Simulation summary

Task: estimate the DFT-r2SCAN result for H at the Σ3 (111)[1-10] symmetric tilt grain boundary in bcc W (one solute atom per 0.70 nm²) (remark: not checked against measurements).
Answer: free-surface segregation energy from an interstitial site in bulk W (negative if bound) (solute at its most stable site on either fracture surface) -1.69 eV